First-principles data

| Crystal | Symmetry | Case | experiment | Theory | Result |
|---|---|---|---|---|---|
| BiSbTe₃ | P2/m | P = 1.5 GPa | - | r2SCAN+D4 | mean atomic volume 32.7 Å³/atom |
| CaAgZnSi₂ | I4̄m2 | - | - | rev-vdW-DF2 | ΔE_f -0.32 eV per atom |
| ZrAuGe₂ | P4/nmm | - | - | DFT-HSE06 | lowest ω_opt(Γ) (< 0 if imaginary) 15.13 cm^-1 |
| Tl₂O₆BrCl | R3m | - | - | DFT (LDA) | computed energy gap 4.03 eV |
| vacancy-ordered double perovskite Rb₂SnCl₆ | Fm3̄m | - | a = 10.12 Å (K2PtCl6 type (J11)) | DFT-r2SCAN | cell parameter a 10.15 Å; theoretical density 3.186 g/cm3; average distance from each atom to its closest neighbor 2.701 Å |
| PdZn | C2/m | - | - | DFT-PBEsol | lowest ω_opt(Γ) (< 0 if imaginary) 73.12 cm^-1 |
| Rh₂PtAl₃ | P4/mmm | - | - | PET-OMAD-S (machine-learned potential) | lowest ω_opt(Γ) (< 0 if imaginary) 92.43 cm^-1 |
| Sc2SiO5 | Cmc21 | - | - | DFT-HSE06 | computed energy gap 5.96 eV |